{"compound": "surface decomposition of HCO* to CH* + O* on the Si termination of tetragonal-phase MoSi2(112)", "method": "r2SCAN+rVV10//rev-vdW-DF2", "remark": "not checked against measurements; the surface itself rearranges", "reaction energy with each species adsorbed separately [eV]": -1.48}
{"compound": "HfSiO4", "space_group": "I41/amd", "system": "vacancy of Hf, charge +1, spin 1/2, about C1 symmetry, nucleus: Si with 4 O at 1.62 to 1.63 Å, 3.43 Å from the atom with the most spin", "method": "hybrid DFT (HSE06)", "remark": "the state is in doubt", "N↑ − N↓ in the atom's Voronoi cell [electrons]": -0.001}
{"compound": "ScAl", "space_group": "Pm-3m", "system": "H_i center, most stable site, H next to 2 Al and 4 Sc", "method": "DFT (r2SCAN)", "nearest H–Al separation [Å]": 1.95, "nearest H–Sc separation [Å]": 2.31, "H offset from the nearest ideal Al position [Å]": 1.69}
{"compound": "monoclinic hafnium(IV) oxide", "system": "Sc_Hf-H_i complex, charge 0, C1 symmetry, local vibrational mode: the 2nd highest of 3, a bend or wag of H across its bond to O", "method": "DFT (r2SCAN)", "Δω_harm (¹⁶O → ¹⁸O at an O site 0.98 Å from the defect H) [cm-1]": -2.4}
{"compound": "gaseous SbH2(OiPr)⁺", "system": "doublet, cation of: dihydrido(isopropoxo)antimony", "method": "ωB97X-D3(BJ)", "remark": "the ion is at best metastable", "central atom–ligand distance d(Sb–H) [Å]": 1.683, "distance between Sb and O [Å]": 1.892, "θ_H-Sb-H [deg]": 107, "smallest H–Sb–O valence angle [deg]": 99, "largest H–Sb–O bond angle [deg]": 108}
{"compound": "amorphous Al2O3 with 7.2 F per nm²", "system": "surface F atom (bonded to Al; accepting an H bond from F; 0.4 Å above the adsorbate-free surface's top heavy atom) beside intact adsorbed HF, coverage 0.90 per nm²", "method": "HSE06 ΔSCF on r2SCAN+rVV10 geometries", "remark": "its lab check passed, but had no case like this; one small patch, and a learned potential made the glass; the surface is metastable, as it has a lower form; at best metastable, as a reacted form is lower; a bond of the surface opens", "F 1s XPS peak position on a binding-energy scale zeroed at the adsorbate-free surface's vacuum level and calibrated with one measured line [eV]": 692.59}
{"compound": "a-InGaZnO4 obtained at a quenching rate of 3 K ps⁻¹", "system": "In atom (bonded to 6 O; 3.91 Å from the defect) at an O vacancy (charge +2; the missing O was bonded to 1 In, 1 Ga and 1 Zn; nearest metals Zn at 2.3 Å, Zn at 2.8 Å, Ga at 3.0 Å, Ga at 3.0 Å and In at 3.2 Å)", "method": "HSE06 on r2SCAN geometries", "remark": "such values missed their lab check, which had only other elements; a learned potential made the glass", "quadrupole coupling constant C_Q of ¹¹⁵In [MHz]": 214}
{"compound": "MoCl5 adsorbed on bare Ru(0001)", "system": "coverage 0.99 per nm², intact", "method": "r2SCAN+rVV10", "surface deformation energy [eV]": 0.29, "adsorbate deformation energy [eV]": 2.45, "interaction energy of the deformed adsorbate and surface [eV]": -8.69, "nonlocal dispersion contribution to the adsorption energy [eV]": -0.96, "ZPE change on adsorption [eV]": 0.02, "highest normal-mode wavenumber of the adsorbate in the harmonic approximation [cm-1]": 353}